We ran ωB97X-D3(BJ) on the transition state of the gas-phase ligand exchange Ru(acac)2(CO)2 + Al(CH3)2Cl → Ru(acac)Cl(CO)2 + Al(acac)(CH3)2 (singlet path, step 2 of 2; acac: acetylacetonate) and found that its absolute frequency of the imaginary mode is 55 1/cm and its net charge of the first reactant fragment from Hirshfeld population analysis is 0.24 e.

We ran HSE06 on r2SCAN+rVV10 geometries on polar orthorhombic (Pca21) ZrO2 with In on 6.25% of the cation sites and compensating vacancies on 1.56% of the O sites (clamped to the polar phase's (001) plane at +2% biaxial strain, in its own lowest orientation, one quasi-random Zr30In2O63 cell) (remark: not checked against measurements) and found that its highest occupied state relative to that of the polar Pca2_1 film (anion alignment) is -0.02 eV and its CBM relative to the polar Pca21 film's CBM, anion-aligned is 0.02 eV.

When C on P's site next to Se on P's site in zinc-blende InP (F-43m) (charge 0, Cs symmetry, local vibrational mode: the highest of 3, mainly a stretch of In-C) is calculated with PBEsol at r2SCAN's lattice, the harmonic vibrational frequency (64-site supercell, single k-point) is 529 1/cm.

When Zn diffusion along the coincidence interface of Cu(111) with N-terminated TiN(111) (matched at 4:3 surface cells, rotated by 30°, TiN strained by -2.4% and -2.4%) is calculated with GGA-PBEsol (remark: the same calculation in r2SCAN missed its lab check; an idealized interface), the migration energy of the Zn–vacancy pair on Cu sites along [-101] is 0.64 eV and the migration energy of the Zn–vacancy pair on Cu sites along [1-21] is 0.64 eV.

We ran r²SCAN on an O atom (bonded to 2 In and 2 Zn; 3.10 Å from the defect) at interstitial H (charge -1; as a hydroxyl; nearest metals Zn at 2.5 Å, In at 2.6 Å, Zn at 2.9 Å, In at 2.9 Å and Zn at 3.4 Å) in amorphous In-Ga-Zn oxide (In:Ga:Zn = 1:1:4) (remark: such values missed their lab check; a learned potential made the glass; metals trap two of the electrons, and in HSE06 such forms are almost never as stable as charge +1; includes a lasting rearrangement of the glass) and found that its nuclear quadrupole coupling constant C_Q of ¹⁷O is 3.43 MHz and its asymmetry parameter η of the electric field gradient tensor is 0.46.

We ran rev-vdW-DF2//r2SCAN+rVV10 on the reaction AsH2* → AsH* + H* (decomposition of an adsorbed fragment; the group's H moves to a surface As atom that is three or more bonds from its site) at two bonded surface atoms (In-AsH2 and As-H) on otherwise uncovered (110) surface of InAs (lateral cell area of 1.57 nm²) (remark: r2SCAN+rVV10 missed its lab check on barriers; a higher saddle may lie on the way; the surface rearranged as it relaxed) and found that its activation energy E$_a$ is 1.09 eV and its activation energy for the back reaction is 0.30 eV.

When the reaction Zr(CH3C(CH2)CH3)Cp2Cl* → ZrCp2Cl* + CH3C(CH2)CH3* on Al-terminated D023-ZrAl3(110) is calculated with harmonic transition-state theory on RPBE//rev-vdW-DF2 (remark: no saddle was found on the path), the log10 of the rate constant of the forward reaction in s⁻¹ at 200 °C is 7.9, the log10 of the rate constant of the forward reaction in s⁻¹ at 300 °C is 9.0, the log10 of the rate constant of the forward reaction in s⁻¹ at 400 °C is 9.8 and the log10 of the reverse rate constant in s⁻¹ at 300 °C, per site at unit coverages is 1.8.

When the product complex in the WCl$_4$ + GeH$_3$Cl abstraction channel of the gas-phase WCl$_5$ + GeH$_3$ reaction (in the S = 1 spin state) is calculated with ωB97M-V//ωB97X-D3(BJ) (remark: not checked against measurements; strong spin-orbit coupling is left out), the H$_{rel}$ (298 K, separated reactants as zero) is -201.0 kJ/mol.

When a Ga atom (bonded to 4 O at 1.81 to 1.90 Å) (the lower in coupling of 2 such) in amorphous indium gallium oxide with an atomic In:Ga ratio of 1:2 (quenched sample no. 6, free of defects) is calculated with LAK on r2SCAN geometries (remark: such values missed their lab check; a learned potential made the glass), the ⁷¹Ga quadrupole coupling C_Q (eQV_zz/h) is -16.5 MHz.

We ran r²SCAN on Sb diffusing by the vacancy mechanism in TiSi$_2$ (Cmcm, No. 63) (on the Si site, paired with a V_Si, axes a < c < b) and found that its antimony Bader net charge in the minimum-energy state is -0.88 e, its magnetic moment of Sb in the lowest-energy state is 0 μ_B, its relaxation volume Ω$_{rel}$ of the lowest-energy state is 6.4 Å³, its shortest Sb-Si distance in the lowest-energy state is 2.56 angstrom and its shortest Sb-Ti distance in the lowest-energy state is 2.63 angstrom.

We ran HSE on O incorporated on the N sublattice complexed with Ti incorporated on the Al sublattice in wurtzite AlN (P6$_3$mc, No. 186) (charge -1, spin 3/2, about C1 symmetry, nucleus: Al with 1 O at 1.80 Å and 3 N at 1.86 to 1.88 Å, 3.21 Å from the atom with the most spin) (remark: the isotropic part lacks core polarization) and found that its isotropic ²⁷Al HFCC is 8.31 MHz and its axial part b of the aluminum-27 hyperfine interaction (A∥ = A$_{iso}$ + 2b) is 0.57 MHz.

We ran r2SCAN+rVV10 on Sc_ad on free-standing ML 2H-MoTe$_2$ (remark: the same atoms are lower as another defect; not checked against measurements) and found that its formation energy of the neutral defect relative to hcp Sc is 2.29 eV.

When Tc on Ge's site in rutile GeO2 (P42/mnm) (charge +1, spin 1, about C2h symmetry) is calculated with r2SCAN on HSE06 geometries (remark: the ground state is unsure), the net spin magnetization summed over all Ge sites is 0.07 electrons, the net spin magnetization summed over all O sites is 0.39 electrons and the net spin magnetization summed over all Tc sites is 1.54 electrons.

We ran rev-vdW-DF2//r2SCAN+rVV10 on the etch step *Sn + *OH + HBr(g) → *Sn-Br + H2O(g) (HBr turning OH into H2O) on hydroxylated rutile SnO2(110), with 4.7 terminal OH and 4.7 bridging OH per nm² (1.29 nm² cell) (remark: not checked against measurements; a higher saddle may lie on the way; a lower path may exist; sensitive to the slab's thickness; the saddle covers only a later part of the step) and found that its ΔE$_{TS}$ vs. isolated reactants is -0.05 eV.

When the etch step *OH + *OH → *O + H2O(g) (H2O forming from OH and a neighbouring OH; once the site has reacted with 2 HCl) on bare β-Ga2O3(010) (1.37 nm² cell) is calculated with r2SCAN+rVV10 (remark: not checked against measurements; a higher saddle may lie on the way; includes a rearrangement after desorption; the initial surface may have a lower form; the saddle covers only a later part of the step; the surface is metastable, as it has a lower form), the maximum energy increase from any state to any later state along the reaction path, counting desorption is 2.50 eV.

We ran LAK on r2SCAN geometries on arsenic-doped diamond (Fd-3m, 0.781% of C sites substituted, 1.4×10²¹ cm⁻³) (periodic charge-neutral doping, pristine r2SCAN lattice constants, SOC not included) (remark: not checked against measurements) and found that its root-mean-square matrix element for electron scattering by dopants, multiplied by the cell volume, at wavevector transfer 0.88 Å⁻¹ and 0.00 eV from the band edge is 55 eV Å³.

When an O vacancy with one H 3.5 Å away (charge 0; as H on metal; the missing O was bonded to 1 In, 1 Ga and 2 Zn; the metals nearest to the vacant site are Zn at 1.6 Å, Ga at 2.1 Å, Zn at 2.2 Å, Zn at 2.2 Å and Zn at 3.6 Å) in amorphous InGaZnO$_4$ (a-InGaZnO$_4$) is calculated with HSE06 on r2SCAN geometries (remark: not checked against measurements; a learned potential made the glass; this form is never the stable one in HSE06), the root-mean-square width of the entire electron spin resonance spectrum arising from indium, gallium and hydrogen hyperfine interactions is 10.2 mT, the standard deviation of the complete electron paramagnetic resonance line shape from hyperfine coupling to all indium, gallium and hydrogen nuclei but the single largest contributor is 5.3 mT and the fractional spin participation ratio in a supercell of approximately 170 atoms is 0.077.

We ran HSE on an As dangling bond (backed by one Al, one Ga and one In) with added OH near the interface of Al2O3 on As-terminated In0.5Ga0.5As(001) (1.1 Å deep in In$_{0.5}$Ga$_{0.5}$As, interface 1, top As-terminated In$_{0.5}$Ga$_{0.5}$As(001)/Al$_2$O$_3$ interface) (remark: one site in one model; the passivant doesn't stay bonded at the defect; the defect moves or rebonds away from this site) and found that its net spin magnetic moment in charge state 0 is 0.00 μ_B.

We ran r2SCAN on r2SCAN+rVV10 geometries on the reaction Ge-Ge + H2 → Ge-H + H-Ge of one molecule with one Ge-Ge bond in amorphous GeSe (at one 2.55 Å bond picked as typical, with the attacked Ge bonded to 2 Se and 2 Ge, and the leaving Ge to 3 Se and 1 Ge at angles of 105°, 115° and 132° to the bond) (remark: not checked against measurements; a learned potential made the glass; includes a lasting rearrangement of the glass) and found that its pre-reaction complex (PRC) formation energy from the free gas molecule and the empty glass host is 0.57 eV.

When the gas-phase ligand exchange Al(C2H5)2Cl + Zn(C2H5)2 → Al(C2H5)3 + Zn(C2H5)Cl is calculated with PW6B95-D3(BJ)//ωB97X-D3(BJ) (remark: not checked against measurements; the saddle lies below the separated products), the enthalpy barrier at 298 K with respect to the free reactants on the singlet potential energy surface is -15.5 kJ/mol.

When the reaction Ru(acac)3* → Ru(CH3C(O)CC(CH3)O)(acac)2* + H* on Al-terminated RuAl(100) precovered with 2.5 CH3 per nm² (1.61 nm² cell, acac: acetylacetonate) is calculated with harmonic transition-state theory on RPBE//rev-vdW-DF2 (remark: any barrier to entering the layer is left out; may be too fast, as any rise to the separated fragments isn't counted), the log₁₀ of the reaction probability per gas-surface collision at 300 °C, without blocking by the layer is -25.7.

When the vapor-phase conversion of Ta(CH$_3$O)$_5$ to Ta(N(CH$_3$)$_2$)(CH$_3$O)$_4$ by ligand exchange with SiH$_3$N(CH$_3$)$_2$ (byproduct SiH$_3$OCH$_3$) is calculated with ωB97M-V//ωB97X-D3(BJ) (remark: not checked against measurements), the ΔH of reaction at 298 K is 6.1 kJ/mol, the ΔG$_{rxn}$ (100 °C, 1 bar) is 10.3 kJ/mol, the ΔG$_{rxn}$ (200 °C, 1 bar) is 11.6 kJ/mol, the ΔG$_{rxn}$ (300 °C, 1 bar) is 12.9 kJ/mol and the ΔG$_{rxn}$ (400 °C, 1 bar) is 14.3 kJ/mol.

We ran rev-vdW-DF2 on Sc in place of one Al atom 1.1 Å below the Al-terminated Al3Ti(110) surface and found that its height h of Sc above the top atoms of the bare surface is -1.22 angstrom, its off-site relaxation distance of scandium is 0.12 angstrom, its closest scandium–titanium contact distance is 2.77 angstrom, its closest scandium–aluminum contact distance is 2.85 angstrom, its net charge on scandium (Bader partitioning) is 1.04 e and its largest atomic displacement in the host lattice is 0.09 angstrom.

When an intermediate of the gas-phase silylation ZrF4 + SiHCl3 → Zr(SiCl3)F3 + HF (singlet, whose only reacting bonds are the old Zr-F and the new H-F) is calculated with PBE0-D3(BJ)//ωB97X-D3(BJ) (remark: not checked against measurements), the H$_{rel}$ (298 K, separated reactants as zero) is 165.8 kJ/mol.